{"formula": "ZnAuCu2", "sg": "Pmm2", "xc": "r2SCAN", "interband ε2 (3 eV)": 7.7, "interband ε2 (5 eV)": 5.3}
{"formula": "Zn2Rh2CoFeTa2", "sg": "P-4m2", "xc": "r2SCAN", "interband ε2 (0.5 eV)": 32, "interband ε2 (0.75 eV)": 34, "interband ε2 (1 eV)": 24, "interband ε2 (1.25 eV)": 23, "interband ε2 (1.5 eV)": 21, "interband ε2 (2 eV)": 23}